Relaxed structures from a DFT study of Cr on Si's site in SiC (F-43m)

They can include metastable forms and reference structures, such as a clean host or a free molecule. Learned potentials proposed many of the starting structures, and made any amorphous part.

A periodic cell (C108CrSi107, net moment 2 μB), relaxed in HSE06:
216
Lattice="0 13.0701 0 -13.0701 0 0 0 0 13.0701" pbc="T T T"
Si -4.359 0 -0.001
Si -6.535 2.179 -0.001
Si -2.18 2.179 -0.001
Si -8.713 4.357 -0.001
Si -4.358 4.356 -0.001
Si -0.001 4.356 0
Si -10.892 6.534 -0.001
Si -6.536 6.534 -0.001
Si -8.713 8.712 -0.001
Si -6.536 10.891 0
C -11.979 1.093 1.087
C -7.623 1.09 1.089
C -3.275 1.095 1.089
C -9.802 3.269 1.089
C -5.448 3.269 1.089
C -1.09 3.267 1.089
C -11.981 5.446 1.089
C -7.623 5.444 1.089
C -3.27 5.444 1.089
C -9.797 7.618 1.089
C -5.448 7.623 1.089
C -1.092 7.62 1.087
C -11.948 9.769 1.056
C -7.625 9.802 1.089
C -3.272 9.8 1.087
C -9.799 11.983 1.087
C -5.447 11.981 1.089
C -1.124 12.014 1.056
Si -10.884 0.008 2.174
Si -6.536 0 2.178
Si -2.187 0.008 2.183
Si -8.711 2.182 2.178
Si -4.361 2.182 2.179
Si -0.001 2.178 2.178
Si -10.892 4.356 2.178
Si -6.536 4.356 2.178
Si -2.18 4.356 2.178
Si -8.711 6.531 2.179
Si -4.361 6.531 2.178
Si -0.001 6.534 2.178
Si -10.884 8.705 2.183
Si -6.536 8.712 2.178
Si -2.187 8.705 2.174
Si -8.714 10.891 2.178
Si -4.358 10.891 2.178
Cr -0.001 10.892 2.179
C -9.797 1.095 3.268
C -5.448 1.09 3.268
C -1.092 1.093 3.27
C -11.981 3.267 3.268
C -7.623 3.269 3.268
C -3.27 3.269 3.268
C -9.802 5.444 3.268
C -5.448 5.444 3.268
C -1.09 5.446 3.268
C -11.979 7.62 3.27
C -7.623 7.623 3.268
C -3.275 7.618 3.268
C -9.799 9.8 3.27
C -5.447 9.802 3.268
C -1.124 9.769 3.301
C -11.948 12.014 3.301
C -7.625 11.981 3.268
C -3.272 11.983 3.27
Si -8.713 0 4.358
Si -4.36 0.001 4.359
Si -0.005 0.008 4.365
Si -10.892 2.179 4.358
Si -6.536 2.179 4.358
Si -2.181 2.181 4.359
Si -8.713 4.356 4.358
Si -4.358 4.357 4.358
Si -0.001 4.356 4.357
Si -10.891 6.532 4.359
Si -6.535 6.534 4.358
Si -2.18 6.534 4.358
Si -13.066 8.705 4.365
Si -8.711 8.711 4.359
Si -4.359 8.712 4.358
Si -10.884 10.887 4.365
Si -6.536 10.891 4.357
Si -2.187 10.896 4.365
C -7.625 1.09 5.447
C -3.269 1.09 5.447
C -9.802 3.268 5.447
C -5.447 3.268 5.447
C -1.091 3.269 5.447
C -11.981 5.444 5.447
C -7.625 5.445 5.447
C -3.269 5.445 5.447
C -9.802 7.623 5.447
C -5.447 7.623 5.447
C -11.979 9.8 5.45
C -7.623 9.802 5.447
C -5.448 11.981 5.447
C -1.092 11.983 5.45
C -11.982 1.095 5.452
C -1.09 7.618 5.452
C -3.275 9.802 5.452
C -9.797 11.981 5.452
Si -10.892 0 6.536
Si -6.536 0 6.536
Si -2.181 0.001 6.538
Si -8.714 2.178 6.536
Si -4.358 2.179 6.536
Si -0.001 2.182 6.539
Si -10.892 4.356 6.536
Si -6.536 4.356 6.536
Si -2.18 4.357 6.536
Si -8.713 6.534 6.536
Si -4.358 6.534 6.536
Si 0 6.531 6.539
Si -10.891 8.711 6.538
Si -6.535 8.712 6.536
Si -2.18 8.712 6.536
Si -8.711 10.891 6.539
Si -4.361 10.892 6.539
Si -0.001 10.891 6.536
C -9.802 1.09 7.625
C -5.447 1.09 7.625
C -1.091 1.09 7.626
C -11.981 3.269 7.626
C -7.625 3.267 7.625
C -3.269 3.268 7.625
C -9.803 5.445 7.625
C -5.447 5.445 7.625
C -1.09 5.444 7.626
C -11.981 7.623 7.626
C -7.625 7.623 7.625
C -3.269 7.623 7.625
C -9.802 9.802 7.626
C -5.448 9.802 7.626
C -1.09 9.802 7.624
C -11.981 11.981 7.624
C -7.623 11.981 7.626
C -3.27 11.981 7.626
Si -8.713 0 8.713
Si -4.358 0 8.714
Si -0.001 0 8.714
Si -10.892 2.179 8.713
Si -6.536 2.179 8.714
Si -2.18 2.179 8.714
Si -8.714 4.356 8.714
Si -4.358 4.356 8.714
Si -0.001 4.356 8.714
Si -10.892 6.534 8.714
Si -6.536 6.534 8.713
Si -2.18 6.534 8.713
Si -8.713 8.712 8.714
Si -4.358 8.712 8.713
Si -0.001 8.712 8.714
Si -10.892 10.891 8.714
Si -6.536 10.891 8.714
Si -2.18 10.891 8.714
C -11.981 1.09 9.801
C -7.625 1.09 9.802
C -3.269 1.09 9.802
C -9.803 3.268 9.802
C -5.447 3.267 9.802
C -1.09 3.269 9.801
C -11.981 5.444 9.801
C -7.625 5.445 9.802
C -3.269 5.445 9.802
C -9.802 7.623 9.802
C -5.447 7.623 9.802
C -1.09 7.623 9.801
C -11.981 9.802 9.803
C -7.623 9.802 9.801
C -3.27 9.802 9.801
C -9.802 11.981 9.801
C -5.448 11.981 9.801
C -1.09 11.981 9.803
Si -10.891 0.001 10.889
Si -6.535 0 10.891
Si -2.18 0 10.891
Si -8.713 2.179 10.891
Si -4.358 2.178 10.891
Si 0 2.182 10.888
Si -10.892 4.357 10.891
Si -6.536 4.356 10.891
Si -2.18 4.356 10.891
Si -8.714 6.534 10.892
Si -4.358 6.534 10.891
Si -0.001 6.531 10.888
Si -10.892 8.712 10.891
Si -6.536 8.712 10.891
Si -2.181 8.711 10.889
Si -8.711 10.892 10.888
Si -4.361 10.891 10.888
Si -0.001 10.891 10.891
C -9.802 1.09 11.98
C -5.447 1.09 11.98
C -1.09 1.095 11.975
C -11.981 3.269 11.98
C -7.625 3.268 11.98
C -3.269 3.268 11.98
C -9.802 5.445 11.98
C -5.447 5.445 11.98
C -1.091 5.444 11.98
C -11.982 7.617 11.975
C -7.625 7.623 11.98
C -3.269 7.623 11.98
C -9.797 9.802 11.975
C -5.448 9.802 11.98
C -1.092 9.8 11.977
C -11.979 11.983 11.977
C -7.623 11.981 11.98
C -3.275 11.981 11.975
Si -13.066 0.008 13.062
Si -8.711 0.001 13.069
Si -10.891 2.181 13.069
Si -2.181 6.532 13.069
Si -4.36 8.711 13.069
Si -0.005 8.705 13.062
Si -10.884 10.896 13.062
Si -2.187 10.887 13.062

A periodic cell (C108CrSi107, charge +1, net moment 1 μB), relaxed in HSE06:
216
Lattice="0 13.0701 0 -13.0701 0 0 0 0 13.0701" pbc="T T T"
Si -10.885 2.178 0
Si -6.542 2.178 0
Cr -2.178 2.178 0
Si -8.713 4.358 0
Si -4.374 4.372 0.022
Si -6.539 6.538 0.003
Si -2.178 6.541 0
Si -13.069 8.713 0
Si -8.713 8.713 0
Si -4.358 8.713 0
Si -10.888 10.888 0.003
Si -2.178 10.886 0
Si -13.053 13.054 0.022
Si -8.713 13.068 0
C -11.973 1.085 1.093
C -7.625 1.089 1.089
C -3.289 1.094 1.084
C -9.802 3.267 1.089
C -5.454 3.271 1.093
C -1.068 3.263 1.084
C -11.98 5.446 1.088
C -7.626 5.448 1.09
C -3.268 5.45 1.091
C -9.803 7.625 1.089
C -5.446 7.625 1.09
C -1.089 7.624 1.089
C -11.981 9.802 1.09
C -7.624 9.802 1.089
C -3.268 9.803 1.089
C -9.8 11.979 1.09
C -5.447 11.981 1.088
C -1.089 11.977 1.091
Si -6.538 0 2.178
Si -13.053 2.156 2.194
Si -8.713 2.178 2.18
Si -4.374 2.201 2.194
Si -10.889 4.356 2.178
Si -6.544 4.363 2.184
Si -2.198 4.365 2.187
Si -8.715 6.537 2.18
Si -4.361 6.542 2.184
Si 0.001 6.537 2.176
Si -10.891 8.713 2.18
Si -6.536 8.714 2.18
Si -2.178 8.713 2.179
Si -13.066 10.885 2.184
Si -8.712 10.89 2.18
Si -4.358 10.89 2.176
Si -10.883 13.064 2.184
Si -2.158 13.062 2.187
C -9.8 1.088 3.269
C -5.447 1.09 3.267
C -1.089 1.087 3.272
C -11.98 3.266 3.267
C -7.626 3.268 3.269
C -3.268 3.27 3.272
C -9.804 5.446 3.267
C -5.447 5.447 3.269
C -1.088 5.44 3.261
C -11.982 7.623 3.267
C -7.624 7.625 3.268
C -3.267 7.625 3.268
C -9.802 9.802 3.268
C -5.445 9.804 3.267
C -1.09 9.802 3.268
C -11.98 11.98 3.269
C -7.623 11.981 3.267
C -3.269 11.987 3.261
Si -4.358 0.002 4.358
Si -10.888 2.175 4.36
Si -6.539 2.181 4.36
Si -2.178 2.178 4.363
Si -8.715 4.358 4.359
Si -4.361 4.362 4.364
Si 0.001 4.355 4.358
Si -10.892 6.535 4.357
Si -6.537 6.537 4.359
Si -2.181 6.536 4.357
Si -8.713 8.713 4.358
Si -4.357 8.714 4.358
Si 0.001 8.712 4.358
Si -10.89 10.889 4.359
Si -6.535 10.891 4.357
Si -2.176 10.891 4.357
Si -13.066 13.065 4.364
Si -8.712 13.068 4.359
C -11.981 1.089 5.447
C -7.624 1.089 5.446
C -3.268 1.09 5.446
C -9.803 3.268 5.446
C -5.446 3.268 5.447
C -1.089 3.267 5.446
C -11.982 5.445 5.444
C -7.624 5.446 5.446
C -3.267 5.446 5.447
C -9.803 7.624 5.446
C -5.445 7.625 5.446
C -1.089 7.623 5.444
C -11.982 9.802 5.446
C -7.624 9.803 5.446
C -3.267 9.804 5.444
C -9.802 11.98 5.446
C -5.445 11.982 5.444
C -1.09 11.98 5.447
Si -10.891 -0.001 6.536
Si -2.178 -0.001 6.535
Si -13.069 2.178 6.535
Si -8.713 2.178 6.535
Si -4.358 2.178 6.535
Si -10.891 4.358 6.534
Si -6.536 4.358 6.536
Si -2.178 4.357 6.535
Si -8.713 6.536 6.535
Si -4.357 6.536 6.536
Si 0.001 6.536 6.534
Si -10.891 8.713 6.535
Si -6.536 8.713 6.535
Si -2.178 8.713 6.535
Si -8.713 10.891 6.535
Si -4.357 10.891 6.534
Si 0.001 10.891 6.536
Si -6.536 13.069 6.534
C -9.803 1.089 7.624
C -5.446 1.089 7.623
C -1.089 1.09 7.624
C -11.981 3.268 7.623
C -7.624 3.268 7.624
C -3.268 3.267 7.624
C -9.802 5.446 7.624
C -5.445 5.445 7.626
C -1.09 5.446 7.623
C -11.982 7.625 7.624
C -7.624 7.624 7.624
C -3.267 7.623 7.626
C -9.803 9.803 7.624
C -5.445 9.802 7.624
C -1.089 9.804 7.626
C -11.982 11.982 7.626
C -7.624 11.98 7.624
C -3.267 11.98 7.623
Si 0.001 0.002 8.712
Si -10.888 2.181 8.71
Si -6.539 2.175 8.71
Si -2.178 2.178 8.707
Si -13.066 4.362 8.706
Si -8.712 4.358 8.711
Si -4.358 4.355 8.712
Si -10.89 6.537 8.711
Si -6.535 6.535 8.713
Si -2.176 6.536 8.713
Si -8.713 8.713 8.712
Si -4.357 8.712 8.712
Si 0.001 8.714 8.712
Si -10.892 10.891 8.713
Si -6.537 10.889 8.711
Si -2.181 10.891 8.713
Si -8.715 13.068 8.711
Si -4.361 13.065 8.706
C -11.98 1.09 9.803
C -7.626 1.088 9.801
C -3.268 1.087 9.799
C -9.8 3.268 9.801
C -5.447 3.266 9.803
C -1.089 3.27 9.799
C -11.98 5.447 9.802
C -7.623 5.446 9.803
C -3.269 5.44 9.809
C -9.802 7.625 9.802
C -5.445 7.623 9.803
C -1.09 7.625 9.802
C -11.982 9.804 9.803
C -7.624 9.802 9.802
C -3.267 9.802 9.802
C -9.804 11.981 9.803
C -5.447 11.98 9.802
C -1.088 11.987 9.809
Si -10.889 0 10.892
Si -13.053 2.201 10.876
Si -8.713 2.178 10.89
Si -4.374 2.156 10.876
Si -10.883 4.363 10.886
Si -6.538 4.356 10.892
Si -2.158 4.365 10.884
Si -13.066 6.542 10.886
Si -8.712 6.537 10.89
Si -4.358 6.537 10.894
Si -10.891 8.714 10.891
Si -6.536 8.713 10.891
Si -2.178 8.713 10.891
Si -8.715 10.89 10.89
Si -4.361 10.885 10.886
Si 0.001 10.89 10.894
Si -6.544 13.064 10.886
Si -2.198 13.062 10.884
C -9.802 1.089 11.981
C -5.454 1.085 11.977
C -1.068 1.094 11.986
C -11.973 3.271 11.977
C -7.625 3.267 11.981
C -3.289 3.263 11.986
C -9.8 5.448 11.98
C -5.447 5.446 11.982
C -1.089 5.45 11.979
C -11.981 7.625 11.981
C -7.624 7.625 11.981
C -3.268 7.624 11.981
C -9.803 9.802 11.981
C -5.446 9.802 11.981
C -1.089 9.803 11.981
C -11.98 11.981 11.982
C -7.626 11.979 11.98
C -3.268 11.977 11.979
Si -13.053 4.372 13.048
Si -4.374 13.054 13.048
Si -10.888 6.538 13.067
Si -6.539 10.888 13.067

A periodic cell (C108CrSi107, charge +1, net moment 1 μB), relaxed in HSE06:
216
Lattice="0 13.0701 0 -13.0701 0 0 0 0 13.0701" pbc="T T T"
Si -6.534 2.179 -0.001
Si -8.712 4.357 -0.001
Si -4.357 4.355 -0.001
Si -6.536 6.534 -0.001
C -11.979 1.093 1.088
C -7.623 1.089 1.089
C -3.261 1.083 1.087
C -9.802 3.268 1.089
C -5.444 3.266 1.089
C -1.089 3.267 1.089
C -11.981 5.446 1.089
C -7.626 5.447 1.089
C -3.268 5.445 1.089
C -9.808 7.63 1.087
C -5.447 7.623 1.089
C -1.091 7.62 1.088
C -11.986 9.807 1.067
C -7.624 9.803 1.089
C -3.271 9.8 1.088
C -9.798 11.983 1.088
C -5.445 11.98 1.089
C -1.084 11.976 1.067
Si -10.883 0.008 2.158
Si -6.535 0 2.178
Si -2.186 0.008 2.198
Si -8.713 2.179 2.175
Si -4.357 2.179 2.18
Si 0 2.184 2.178
Si -10.891 4.356 2.178
Si -6.535 4.356 2.178
Si -2.179 4.356 2.178
Si -8.713 6.534 2.18
Si -4.357 6.534 2.175
Si 0 6.529 2.178
Si -10.883 8.705 2.198
Si -6.535 8.712 2.178
Si -2.186 8.705 2.158
Si -8.707 10.891 2.178
Si -4.362 10.891 2.178
Cr 0 10.891 2.178
C -9.808 1.083 3.268
C -5.447 1.089 3.267
C -1.091 1.093 3.268
C -11.981 3.267 3.267
C -7.626 3.266 3.267
C -3.268 3.268 3.267
C -9.802 5.445 3.267
C -5.444 5.447 3.267
C -1.089 5.446 3.267
C -11.979 7.62 3.268
C -7.623 7.623 3.267
C -3.261 7.63 3.268
C -9.798 9.8 3.268
C -5.445 9.803 3.267
C -1.084 9.807 3.288
C -11.986 11.976 3.288
C -7.624 11.98 3.267
C -3.271 11.983 3.268
Si -4.363 0.005 4.36
Si -0.022 0.015 4.373
Si -10.893 2.18 4.357
Si -6.536 2.179 4.357
Si -2.184 2.185 4.36
Si -8.712 4.355 4.357
Si -4.357 4.357 4.357
Si 0 4.356 4.357
Si -10.886 6.528 4.36
Si -6.534 6.534 4.357
Si -2.176 6.533 4.357
Si -13.047 8.697 4.373
Si -8.706 8.708 4.36
Si -4.358 8.715 4.357
Si -10.876 10.869 4.373
Si -6.535 10.891 4.357
Si -2.194 10.914 4.373
Si -8.712 13.068 4.357
C -11.982 1.089 5.447
C -7.625 1.088 5.444
C -3.268 1.09 5.446
C -9.803 3.266 5.444
C -5.446 3.268 5.445
C -1.089 3.268 5.446
C -11.98 5.445 5.446
C -7.624 5.445 5.445
C -3.267 5.447 5.444
C -9.801 7.623 5.446
C -5.444 7.625 5.444
C -1.088 7.624 5.447
C -7.623 9.802 5.446
C -3.267 9.803 5.447
C -9.803 11.979 5.447
C -5.446 11.981 5.446
C -11.977 9.799 5.453
C -1.093 11.984 5.453
Si -10.892 -0.001 6.537
Si -6.536 0.001 6.535
Si -2.184 0.006 6.544
Si -8.713 2.178 6.534
Si -4.359 2.18 6.536
Si -0.003 2.181 6.538
Si -10.89 4.356 6.535
Si -6.535 4.356 6.535
Si -2.179 4.357 6.535
Si -13.067 6.531 6.538
Si -8.711 6.532 6.536
Si -4.357 6.534 6.534
Si -10.885 8.707 6.544
Si -6.534 8.712 6.535
Si -2.178 8.713 6.537
Si -8.71 10.888 6.538
Si -4.36 10.894 6.538
Si 0 10.891 6.541
C -9.802 1.089 7.622
C -5.446 1.089 7.624
C -1.09 1.091 7.626
C -11.98 3.268 7.623
C -7.624 3.267 7.623
C -3.268 3.268 7.624
C -9.802 5.445 7.624
C -5.446 5.446 7.623
C -1.089 5.445 7.623
C -11.98 7.622 7.626
C -7.623 7.623 7.624
C -3.267 7.624 7.622
C -9.801 9.801 7.626
C -5.446 9.802 7.623
C -1.089 9.802 7.624
C -11.981 11.981 7.624
C -7.624 11.981 7.623
C -3.269 11.981 7.626
Si -8.711 0.001 8.711
Si -4.358 0.001 8.714
Si 0 0.001 8.713
Si -10.89 2.18 8.711
Si -6.535 2.179 8.713
Si -2.18 2.18 8.714
Si -8.712 4.356 8.713
Si -4.358 4.356 8.713
Si 0 4.356 8.713
Si -10.89 6.533 8.714
Si -6.535 6.534 8.713
Si -2.18 6.533 8.711
Si -8.711 8.711 8.714
Si -4.358 8.711 8.711
Si 0 8.711 8.713
Si -10.89 10.891 8.713
Si -6.535 10.891 8.713
Si -2.18 10.891 8.713
C -11.98 1.091 9.8
C -7.623 1.089 9.802
C -3.267 1.089 9.803
C -9.802 3.268 9.802
C -5.446 3.267 9.802
C -1.089 3.268 9.802
C -11.98 5.445 9.802
C -7.624 5.446 9.802
C -3.268 5.445 9.802
C -9.802 7.624 9.803
C -5.446 7.623 9.802
C -1.09 7.622 9.8
C -11.981 9.802 9.802
C -7.624 9.802 9.802
C -3.269 9.801 9.8
C -9.801 11.981 9.8
C -5.446 11.981 9.802
C -1.089 11.981 9.802
Si -10.885 0.006 10.882
Si -6.534 0.001 10.89
Si -2.178 -0.001 10.888
Si -13.067 2.181 10.887
Si -8.711 2.18 10.889
Si -4.357 2.178 10.891
Si -10.89 4.357 10.89
Si -6.535 4.356 10.891
Si -2.179 4.356 10.89
Si -8.713 6.534 10.891
Si -4.359 6.532 10.889
Si -0.003 6.531 10.887
Si -10.892 8.713 10.888
Si -6.536 8.712 10.89
Si -2.184 8.707 10.882
Si -8.71 10.894 10.887
Si -4.36 10.888 10.887
Si 0 10.891 10.884
C -9.801 1.09 11.98
C -5.444 1.088 11.981
C -1.088 1.089 11.979
C -11.98 3.268 11.98
C -7.624 3.268 11.981
C -3.267 3.266 11.981
C -9.803 5.447 11.981
C -5.446 5.445 11.981
C -1.089 5.445 11.98
C -11.982 7.624 11.979
C -7.625 7.625 11.981
C -3.268 7.623 11.98
C -9.803 9.803 11.979
C -5.446 9.802 11.98
C -1.093 9.799 11.972
C -11.977 11.984 11.972
C -7.623 11.981 11.98
C -3.267 11.979 11.979
Si -13.047 0.015 13.053
Si -8.706 0.005 13.065
Si -10.886 2.185 13.065
Si -2.176 2.18 13.068
Si 0 4.356 13.068
Si -10.893 6.533 13.068
Si -2.184 6.528 13.065
Si -8.712 8.715 13.068
Si -4.363 8.708 13.065
Si -0.022 8.697 13.053
Si -10.876 10.914 13.053
Si -6.535 10.891 13.068
Si -2.194 10.869 13.053
Si -4.358 13.068 13.068
